Calculated properties

## zinc-blende BP (F-43m)
HSE06+D3 results
calculated electronic band gap: 1.91 eV
experimental value: band gap 2.0 eV (adamantine, 300 K)

## Cs2Ni2(SeO4)3 (P2_13, cubic), temperature: 300
Boltzmann equation in r2SCAN+U results
remark: without scattering by spins
average lattice thermal conductivity at 300 K from the Boltzmann transport equation with r2SCAN+U: 1.16 W/(m·K)
lowest directional κ_L at 300 K (r2SCAN+U, phonon BTE): 1.16 W/(m·K)
κ_lat anisotropy ratio (max/min) at 300 K from BTE calculations using r2SCAN with a Hubbard U correction: 1.00

## Li2CrO3 (C2/m, monoclinic)
r2SCAN results
enthalpy of formation: -2.25 eV/atom

## Mg2IrTcO6 (P21/c)
r2SCAN results
site magnetic moment (max.): 1.39 Bohr magnetons
magnetisation μ_0M: 0.00 T
abs((N_↑ − N_↓)/(N_↑ + N_↓)) at E_F: 0.00 %
energy of the lowest non-ferromagnetic order relative to the ferromagnetic state: -7.8 meV per magnetic atom

## CsRb3Hf4Ge3O16 (P1, triclinic)
r2SCANh results
clamped-ion dielectric permittivity ε(∞): 2.50
lowest optical phonon frequency at Γ: 22 cm-1
maximum zone-center phonon frequency with LO-TO splitting: 862 cm-1

## ScGa3O6 (R3, rhombohedral), carriers: electrons
PBEsol, with HSE06's band energies results
best-axis electron mobility from a full-matrix-element calculation: 290 cm²/Vs
basal-plane electron mobility (tetragonal, trigonal or hexagonal crystal): 290 cm²/Vs
c-axis electron mobility (tetragonal, trigonal or hexagonal): 240 cm²/Vs
n-type weighted mobility μ_n(m_d*/m_0)^(3/2): 52 cm²/Vs
electron transport relaxation time τ_e: 53 fs
thermopower magnitude at an electron density of 10¹⁸ cm⁻³ from the same model: 300 μV K⁻¹

## BeAl3 (Pm-3m, cubic), (310) surface
PBEsol results
vacuum work function: 4.29 eV

## Mg4MnO5 (R-3m, rhombohedral)
Boltzmann equation in r2SCAN+U results
remark: without scattering by spins
κ_lat anisotropy ratio (max/min) at 300 K from BTE calculations using r2SCAN with a Hubbard U correction: 1.86
lowest directional κ_L at 300 K (r2SCAN+U, phonon BTE): 9.02 W/(m·K)
average lattice thermal conductivity at 300 K from the Boltzmann transport equation with r2SCAN+U: 14.18 W/(m·K)
average κ_lat (r2SCAN+U, 300 K, grain size 20 nm): 8.1 W/(m·K)

## OsTe2 (osmium ditelluride) (Pnnm, orthorhombic)
r2SCAN results
bulk elastic modulus: 130 GPa

## PbNiO2 (C2/c, monoclinic)
r2SCAN+U results
calculated density: 6.92 g/cc
formation energy with respect to competing phases: 236 meV per atom

## Sc2VMoC4 (R-3m, rhombohedral), (01-15) surface
r2SCAN results
surface energy per unit area: 1.60 J m-2

## Al2Sn2O7 (Fd-3m)
r2SCAN results
modulus of rigidity: 93 GPa
Young's modulus E: 245 GPa

## La2Sn2O5S2 (I4/mmm, tetragonal)
HSE06 results
calculated electronic band gap: 1.67 eV

## Na2BiAsS4 (P1, triclinic)
DD-r2SCANH with spin-orbit coupling results
calculated electronic band gap: 1.22 eV

## K3Ti3Bi5Te (P-6m2, hexagonal), (0001) surface
r2SCAN+rVV10 results
surface energy per unit area: 0.22 J m-2

## MnFeNi2B4 (Imm2, orthorhombic)
r2SCAN results
modulus of rigidity: 156 GPa
Young's modulus E: 390 GPa